Ca3In2Cl8 (space group #12) | r2SCAN+rVV10 | enthalpy of formation: -2.21 eV/atom
TaVPd4 (space group Pmmm) | r2SCAN | enthalpy of formation: -0.38 eV/atom
Au3Sn2Bi (space group #11) | r2SCAN | enthalpy of formation: -0.05 eV/atom
Au4InGeSb2 (space group #69) | r2SCAN | enthalpy of formation: -0.01 eV/atom
ThRu4Sb12 (space group #204) | r2SCAN | enthalpy of formation: -0.38 eV/atom
Tl5Np2Cl12 (space group #1) | r2SCAN+U | enthalpy of formation: -1.61 eV/atom
C7H10N2O2 (space group #2) | r2SCAN+rVV10 | enthalpy of formation: -0.31 eV/atom
Sc4C2S (space group #63) | r2SCAN | enthalpy of formation: -1.09 eV/atom